DFT results

tetragonal LaNbO$_8$Si$_2$ [I$\bar{4}$m2, #119], lattice parameters set to YSi$_2$NbO$_8$ values by DD-r²SCANH => calculated lowest direct bandgap 4.759 eV
Cs2AgPbF6 [Fm-3m] by PBEsol => Poisson's ratio from the Hill-averaged bulk and shear moduli 0.369, longitudinal sound velocity v$_l$ (polycrystalline) 3.490 km/s, polycrystalline transverse sound velocity 1.590 km/s, θ$_D$^el 198.8 K